monoclinic Sc4AlInN6 in #8 was studied in LDA, where its formation energy referenced to the C2/m phases of Sc2InN3 and Sc2AlN3 equals 0.645 meV per atom.